Simulation summary

When bulk AlN (zincblende, F-43m) is measured, the band gap is 5.4 eV (indirect). According to GGA-PBEsol, the (110) surface of AlN in F-43m (6.2 Å film) has a theoretical band gap of 2.5 eV.
At the HSE06@PBE level, monoclinic ordered Sn0.5Si0.5O2 in No. 4 shows a theoretical band gap of 4.2 eV.
At the WC level, the (11-20) surface of Zn4SSe2Te in P3m1 (10.0 Å film) shows a theoretical band gap of 1.6 eV.
At the GGA-PBE level, the trigonal MnCoSeTe (11-20) surface in No. 156 (8.0 Å thin film) (remark: doubtful) shows a theoretical band gap of 0.0 eV.